Simulation summary

With r2SCAN meta-GGA, we obtain for the (100) surface of CaCeEuYBi2Au2O12 (space group P1) a γ_surf of 0.79 J/m².
With r2SCAN meta-GGA, we obtain for the (100) surface of manganese nickel copper nitride (Mn4Ni2Cu2N) (space group I4/mmm) a γ_surf of 1.61 J/m².
Calculations on the (013) surface of CuPd2F6 (space group P21/c) with r2SCAN+rVV10 (remark: perhaps lowered by a distortion) yield a γ_surf of 0.83 J/m².
With r2SCAN+rVV10, we obtain for the (21-31) surface of Cr-Mn compound Cr2Mn (space group P-3m1) a γ_surf of 2.21 J/m².
Calculations on the (112) surface of cobalt nickel boride (CoNiB) (space group Ima2) with r2SCAN meta-GGA yield a γ_surf of 2.43 J/m².
With r2SCAN meta-GGA, we obtain for the (211) surface of A15 Nb3Al (space group Pm-3n) a γ_surf of 2.12 J/m².
With r2SCAN+rVV10, we obtain for the (111) surface of cesium potassium arsenide (CsK2As) (space group Fm-3m) a γ_surf of 0.28 J/m².
With DFT (PBEsol), we obtain for the (010) surface of sodium chromium nitride (Na2CrN2) (space group Ibam) a γ_surf of 0.43 J/m².
Calculations on the (102) surface of iron beryllium silicide (Fe4Be3Si) (space group I4/mcm) with DFT (PBEsol) yield a γ_surf of 2.77 J/m².
With r2SCAN meta-GGA, we obtain for the (100) surface of MnCoAs (space group F-43m) a γ_surf of 1.60 J/m².
Calculations on the (01-15) surface of yttrium manganese germanide (Y2Mn3Ge) (space group R-3m) with r2SCAN meta-GGA yield a γ_surf of 1.24 J/m².
Calculations on the (31-2) surface of V-Co-Pd compound VCo3Pd2 (space group C2/m) with r2SCAN meta-GGA yield a γ_surf of 1.87 J/m².
Calculations on the (210) surface of Sr-Ag-Bi compound SrAgBi (space group Pnma) with r2SCAN+rVV10 yield a γ_surf of 0.68 J/m².
With r2SCAN+D4, we obtain for the (01-15) surface of GaSbPo2 (space group R-3m) a γ_surf of 0.36 J/m².
With r2SCAN meta-GGA, we obtain for the (001) surface of titanium niobium sulfide (Ti2Nb7S14) (space group Cmcm) a γ_surf of 0.86 J/m².
With r2SCAN meta-GGA, we obtain for the (001) surface of Fe-Co-Al compound Fe3CoAl6 (space group P4/mmm) a γ_surf of 1.57 J/m².
Calculations on the (100) surface of TlSn2Sb (space group Pmmn) with r2SCAN+rVV10 yield a γ_surf of 0.51 J/m².
With r2SCAN meta-GGA, we obtain for the (101) surface of Ca2PdWO6 (space group P21/c) a γ_surf of 0.95 J/m².
Calculations on the (10-11) surface of zinc cobalt iridium sulfide (Zn2Co3IrS8) (space group R-3m) (spin-unpolarized) with r2SCAN meta-GGA yield a γ_surf of 1.11 J/m².
Calculations on the (130) surface of La-Co-Ni compound LaCoNi4 (space group Cmmm) with r2SCAN meta-GGA yield a γ_surf of 1.82 J/m².
With r2SCAN meta-GGA, we obtain for the (0001) surface of V6WO12 (space group R-3) a γ_surf of 0.79 J/m².
With r2SCAN meta-GGA, we obtain for the (100) surface of Cu2TiO3 (space group C2/m) a γ_surf of 0.28 J/m².
Calculations on the (611) surface of nickel silicide (Ni4Si3) (space group I-43d) (spin-unpolarized) with r2SCAN meta-GGA (remark: perhaps lowered by a distortion) yield a γ_surf of 1.02 J/m².
With r2SCAN meta-GGA, we obtain for the (211) surface of G-phase MnAl12 a γ_surf of 1.21 J/m².